First-principles data

Calculations on gaseous InMe(AsH3) (name: (arsine)(methyl)indium) with binary-encounter-Bethe (BEB) theory on G0W0 levels//ωB97X-D3(BJ) (remark: not checked against measurements) yield a σ_ion (total, electron impact, 8 eV) of 0.264 Å², a σ_ion (total, electron impact, 10 eV) of 0.955 Å², a σ_ion (total, electron impact, 12 eV) of 1.88 Å², a σ_ion (total, electron impact, 15 eV) of 3.90 Å², a σ_ion (total, electron impact, 20 eV) of 7.14 Å² and a σ_ion (total, electron impact, 30 eV) of 11.2 Å².
With HSE06//r²SCAN+rVV10, we obtain for the reaction HI(g) → I(surface) + 1/2 H2(g) on I-adsorbed Si(111) (θ = 11.7 I/nm², clean starting surface: 2×2 with adatoms and rest atoms) (1.53 nm^2 surface supercell) (remark: r2SCAN+rVV10 missed its lab check on metals; a rebuilt layer, which a real surface needn't reach) a cumulative average reaction energy up to this coverage, starting from zero of -0.83 eV.
With harmonic transition-state theory on r²SCAN+rVV10//rev-vdW-DF2, we obtain for the reaction AlH(CH3)2* → AlH(CH3)* + CH3* on Al-terminated γ-TiAl(110) precovered with 4.4 N(CH3)2 per nm² (1.37 nm² cell) (remark: the same calculation in rev-vdW-DF2 missed its lab check on clean surfaces' barriers; the layer rearranges into a higher form than its reference, and a lower one may exist; an adsorbed state may be short-lived; only an estimate, as no saddle converged; the slab's lower magnetic state isn't used; further bonds break past the saddle) a lg(k_fwd/s⁻¹) at 200 °C of 5.5, a lg(k_fwd/s⁻¹) at 300 °C of 6.6 and a lg(k_fwd/s⁻¹) at 400 °C of 7.5.
Calculations on aqueous H2O2/HCl oxidation of the edge SiHF-Si bond on an H-terminated Si10 cage representing Si(100) (3 extra waters included explicitly, relative to the preassociated etchant at 1 M, single-step oxidation path) with LC-ωPBE-D3(BJ)/SMD//B3LYP-D4 (remark: this method missed its lab check; the change with temperature is unreliable) yield a log10 of the Eyring rate constant per bond (s⁻¹) at 80 °C and 1 M preassociated etchant of -3.9.
Calculations on a pair made of Cd substituting for Ga and In substituting for Ga in GaN (charge 0, spin 1/2, about Cs symmetry, nucleus: Cd with 4 N at 2.14 to 2.25 Å, part of the defect, 2.25 Å from the atom with the most spin) with PBEsol on HSE06 geometries (remark: the isotropic part lacks core polarization) yield a ¹¹¹Cd isotropic hyperfine coupling constant of 138 MHz and a b(¹¹¹Cd) [A∥ = a + 2b] of -28.2 MHz.
Calculations on a short-circuited Ir(001)/PbZr0.5Ti0.5O3(001)/Ir(001) capacitor with a tetragonal P4mm film (16 cation planes thick, ending in (Zr,Ti)O2 below and PbO above, ordered alloy, fcc Ir strained to fit the film, abrupt single-domain model, at the bottom electrode) with RPBE on r²SCAN+rVV10 geometries (remark: the same calculation in r2SCAN+rVV10 missed its lab check; a band edge is near the Fermi level in r2SCAN+rVV10, so carriers may spill into the film; includes any change in the interface's bonding) yield an electron barrier with polarization pointing away from the electrode minus that with it pointing toward the electrode of 0.91 eV.
Calculations on a pair made of Si substituting for Zr and Si substituting for Zr in monoclinic ZrO2 (P2_1/c, monoclinic) (charge +1, spin 1/2, about C1 symmetry, nucleus: Si with 6 O at 1.77 to 1.90 Å, part of the defect, 5.01 Å from the atom with the most spin) with r²SCAN on HSE06 geometries yield a Voronoi spin population of the atom of 0.000 electrons.
With optB88-vdW on rev-vdW-DF2 geometries, we obtain for an ordered monolayer of the carboxylic acid C7H6O2 (R-COOH → RCOO* + ½ H2, R = phenyl) on bare ZrN(100) (3.82 molecules per nm², 2 per cell) (remark: not checked against measurements) an energy of reaction per attached molecule starting from the unfunctionalised substrate and the gas (negative if downhill) of -3.57 eV.